2H-tungsten(IV) selenide, substitutional Ge impurity at the Se site (Ge<sub>Se</sub>) by r2SCAN+rVV10 with HSE06 band edges => transition level above valence band (0/-1) 0.47 eV, transition level below conduction band (0/-1) 1.03 eV, transition level above valence band (-1/-2) 1.12 eV, transition level below conduction band (-1/-2) 0.39 eV